Calculated properties

compound	space group	case	theory	remark	energy of substitution [eV]
monoclinic Ga7As5Sb2	Cm	Te dopant on a Sb site (site 1 of 2), 1 in 6	SG4	doubtful	0.1